First-principles data

TaMoSSe3 in P3m1, neutral Ta vacancy (next to 3 S and 3 Se), 48-atom cell by rVV10 => density of states within about 0.4 eV of the Fermi level 0.320 states/eV per atom
HfTaNb2S8 in C2/m by rev-vdW-DF2 (remark: doubtful: it includes the strain energy of another functional's geometry) => formation energy -1.4 eV per atom
LaPtSn in P31m, neutral missing tin atom (v_Sn), 27-atom supercell, referenced to the pure elements by PET-OMAD-S (machine-learned potential) => formation energy 1.6 eV
HfAgGe2(101) surface in P4/nmm, t_film = 7.1 Å by v2-sregTM => density of states within about 0.2 eV of the Fermi level 0.418 states/eV per atom
Cs2AgAs in Cmcm by r²SCAN => lattice constant a 11.18 Å, lattice constant b 8.185 Å, lattice constant c 6.467 Å
Lu3ScNi2Ga2 in I4mm by SevenNet-0 (machine-learned potential) => transverse speed of sound in a polycrystal 1.516 km/s, elastic Debye temperature 190.5 K
Sc5Pd4Zn(110) surface in P4/mmm, t_film = 6.9 Å by PBEsol => density of states within about 0.2 eV of the Fermi level 0.815 states/eV per atom
CuMnGaS3 in P1, neutral missing sulfur atom (v_S) (next to 1 Cu, 1 Ga and 2 Mn), 36-atom supercell by r²SCAN => net spin moment of the cell 0.000 μB, largest spin moment on one atom 4.329 μB